Computed values

| compound | symmetry | case | theory | remark | result |
|---|---|---|---|---|---|
| monoclinic zirconia | #14 | vacancy-H pair (V_O–H_i), charge -1, on the O site with 4 Zr at 2.15 to 2.27 Å, atom: O with 4 Zr at 2.12 to 2.29 Å, 2.3 Å from the defect | HSE06 ΔSCF on r²SCAN geometries | such values missed their lab check | core-level O 1s binding-energy shift (relative to the same site in the perfect crystal) -0.46 eV; core-level O 1s binding-energy shift (relative to the mean over O's sites in the perfect crystal) -0.21 eV |
| In-Zn-O in the amorphous phase (In:Zn at. ratio 5:1) | - | O atom (neighbours Zn at 2.03 Å (which has 4 O), In at 2.15 Å (5 O), In at 2.28 Å (5 O), In at 2.32 Å (5 O); 2.6 Å from the defect) at an O vacancy (charge +2; the missing O was bonded to 4 In and 1 Zn; nearest metals Zn at 2.2 Å, In at 2.5 Å, In at 2.6 Å, In at 2.7 Å and In at 2.8 Å) | HSE06 ΔSCF on r²SCAN geometries | not checked against measurements; a learned potential made the glass; without the cell's charged background, about 0.2 eV higher per unit of positive charge | core-level O 1s binding-energy shift (relative to its element's mean in the defect-free film) 0.35 eV |
| SiO2 film on the Si(001) substrate in model 2 | - | O atom (bonded to 1 H at 0.98 Å and 2 Si at 1.77 to 1.78 Å; bonded to the added H; 4.8 Å into the amorphous SiO2 from the interface) at interstitial H (charge +1; 5.4 Å into the amorphous SiO2 from the interface) in a stack | PBEsol ΔSCF on HSE06 geometries | atoms' shifts narrowly missed their lab check; one small model of the interface; a final state kept from drawing electrons into an empty level | core-level O 1s binding-energy shift (relative to the mean line inside the amorphous SiO2 without the defect) 3.78 eV; initial-state part of the O 1s shift (relative to the mean line inside the amorphous SiO2 without the defect) 3.61 eV; final-state (screening) part of the O 1s shift (relative to the mean line inside the amorphous SiO2 without the defect) 0.17 eV |
| HfO2 on (001)-oriented Ge | - | O atom (bonded to 2 Ge at 1.83 to 1.84 Å and 1 Hf at 2.17 Å; 0.4 Å into the Ge from the interface) in a stack | HSE06 ΔSCF | atoms' shifts narrowly missed their lab check; one small model of the interface; includes this model's interface dipole | core-level O 1s binding-energy shift (relative to the mean line inside the amorphous HfO2) 1.16 eV |
| InGaZnO4 (amorphous, low density, 5.53 g/cm³) | - | O atom (neighbours Ga at 1.82 Å (which has 4 O), Zn at 1.86 Å (4 O), Zn at 1.99 Å (3 O); 2.78 Å from the defect) at interstitial H (charge -1; as H on metal; nearest metals Zn at 1.7 Å, Zn at 1.7 Å, Ga at 3.3 Å, Zn at 3.5 Å and In at 3.7 Å) | LAK ΔSCF on r²SCAN geometries | not checked against measurements; a learned potential made the glass; usually not the lowest form at this charge; without the cell's charged background, about 0.2 eV higher per unit of positive charge | core-level O 1s binding-energy shift (relative to its element's mean in the defect-free film) -0.18 eV |
| monoclinic hafnium oxide | - | Cu-on-Hf substitution (Cu_Hf), charge -3, atom: O with 2 Hf at 1.95 to 2.02 Å and 1 Cu at 1.97 Å, 2.0 Å from the defect | HSE06 ΔSCF on r²SCAN geometries | such values missed their lab check | core-level O 1s binding-energy shift (relative to the same site in the perfect crystal) -1.12 eV; core-level O 1s binding-energy shift (relative to the mean over O's sites in the perfect crystal) -1.38 eV |
| aluminum nitride | - | O-O pair (O_N–O_N), charge -2, atom: O with 3 Al at 1.72 to 1.84 Å, part of the defect | PBEsol ΔSCF on r²SCAN geometries | such values missed their lab check | core-level O 1s binding-energy shift (relative to O on N's site at charge +1) -4.33 eV |
| alpha-Al2O3 | R-3c | As on Al's site, charge 0, atom: O with 3 Al at 1.85 to 1.98 Å and 1 As at 2.14 Å, 2.1 Å from the defect | r²SCAN ΔSCF | such values missed their lab check | core-level O 1s binding-energy shift (relative to the perfect crystal) -0.34 eV; initial-state part of the O 1s shift (relative to the perfect crystal) 0.21 eV; final-state (screening) part of the O 1s shift (relative to the perfect crystal) -0.55 eV |
| ordered Hf0.5Zr0.5O2 | #7 | vacancy-H pair (V_Hf–H_i), polar orthorhombic phase, Hf and Zr in alternate (001) planes, charge -1, atom: O with 1 O at 1.48 Å, 1 Hf at 2.13 Å and 2 Zr at 2.26 to 2.76 Å, 2.1 Å from the defect | PBEsol ΔSCF on r²SCAN geometries | such values missed their lab check | core-level O 1s binding-energy shift (relative to the same site in the perfect crystal) 1.95 eV; core-level O 1s binding-energy shift (relative to the mean over O's sites in the perfect crystal) 1.72 eV |
| amorphous In-Ga-Zn oxide (In:Ga:Zn = 2:2:1) | - | O atom (of a hydroxyl; neighbours Ga at 1.94 Å (which has 4 O), In at 2.23 Å (6 O), In at 2.36 Å (6 O); H at 0.984 Å; 0.98 Å from the defect) at interstitial H (charge -1; as a hydroxyl; nearest metals Ga at 2.6 Å, In at 2.6 Å, Ga at 2.6 Å, In at 2.7 Å and Ga at 3.1 Å) | r²SCAN ΔSCF | a learned potential made the glass; it may ionize in a larger cell; metals trap two of the electrons, and in HSE06 such forms are almost never as stable as charge +1; without the cell's charged background, about 0.2 eV higher per unit of positive charge | core-level O 1s binding-energy shift (relative to its element's mean in the defect-free film) 2.14 eV |
| amorphous In-Ga-Zn oxide (In:Ga:Zn = 2:3:1) | - | O atom (of a hydroxyl; neighbours Ga at 1.88 Å (which has 5 O), In at 2.21 Å (6 O); H at 0.971 Å; 0.97 Å from the defect) at interstitial H (charge +1; as a hydroxyl; nearest metals Ga at 2.4 Å, In at 2.4 Å, Zn at 2.5 Å, Ga at 2.6 Å and Ga at 2.9 Å) | r²SCAN ΔSCF | a learned potential made the glass; without the cell's charged background, about 0.2 eV higher per unit of positive charge | core-level O 1s binding-energy shift (relative to its element's mean in the defect-free film) 1.76 eV |
| (101)-oriented α-cristobalite SiO2 with a single-silanol surface concentration of 4.9 × 10¹⁴ cm⁻² | - | O atom (in C2H8AlHfO3; bonded to H and Hf; accepting an H bond from O) of the adsorbed product of the step Hf-O-H* + AlMe3 → Hf-O-AlMe2* + CH4 (earlier: HfCl4 binds at O-H and loses Cl as HCl, then H2O replaces the grafted group's Cl with OH, releasing HCl (three times)), adsorbed at an areal density of 0.61/nm² | HSE06 ΔSCF on r²SCAN+rVV10 geometries | not checked against measurements; the product may have lower forms | core-level O 1s binding-energy shift (relative to O bonded to 2 H in gaseous H2O) -1.98 eV |
| Al2O3 on InGa3Zn2O8 (both amorphous) | - | O atom (bonded to 1 Al at 1.81 Å, 1 Ga at 1.89 Å and 1 Zn at 1.95 Å; 3.0 Å from the defect's centre; 0.2 Å into the amorphous InGa3Zn2O8 from the interface) at interstitial H (charge +1; 0.7 Å into the amorphous InGa3Zn2O8 from the interface) in a stack | PBEsol ΔSCF on HSE06 geometries | atoms' shifts narrowly missed their lab check; one small model of the interface; includes a wider rearrangement of the stack | core-level O 1s binding-energy shift (relative to the mean line inside the amorphous InGa3Zn2O8 without the defect) 0.91 eV; initial-state part of the O 1s shift (relative to the mean line inside the amorphous InGa3Zn2O8 without the defect) 0.48 eV; final-state (screening) part of the O 1s shift (relative to the mean line inside the amorphous InGa3Zn2O8 without the defect) 0.43 eV |
| Al2O3 on Al0.25Ga0.75N(0001) | - | O atom (bonded to 3 Al at 1.74 to 1.84 Å; 2.8 Å from the defect's centre; 5.1 Å into the amorphous Al2O3 from the interface at the Ga face (0001) of Al0.25Ga0.75N) at an O vacancy (charge 0; 3.2 Å into the amorphous Al2O3 from the interface at the N face (000-1) of Al0.25Ga0.75N) in a stack | r²SCAN ΔSCF on HSE06 geometries | atoms' shifts narrowly missed their lab check; one small model of the interface; the glass has partly ordered | core-level O 1s binding-energy shift (relative to the same atom without the defect) -0.06 eV |
| bare anatase TiO2(101) | - | O atom (bonded to Mo, and to Ti of the surface) of intact adsorbed MoO2Cl2, coverage 0.86 per nm² | HSE06 ΔSCF on r²SCAN+rVV10 geometries | not checked against measurements; partly dissociated, with a bond stretched by over 18% | core-level O 1s binding-energy shift (relative to O bonded to Mo in gaseous MoO2Cl2) -2.06 eV |
| GeO2 on Ge(110) | - | O atom (bonded to 2 Ge at 1.75 Å with an angle of 120°; 5.1 Å into the amorphous GeO2 from the interface) in a stack | PBEsol ΔSCF on HSE06 geometries | atoms' shifts narrowly missed their lab check; one small model of the interface | core-level O 1s binding-energy shift (relative to the mean line inside the amorphous GeO2) -0.12 eV; initial-state part of the O 1s shift (relative to the mean line inside the amorphous GeO2) -0.08 eV; final-state (screening) part of the O 1s shift (relative to the mean line inside the amorphous GeO2) -0.04 eV |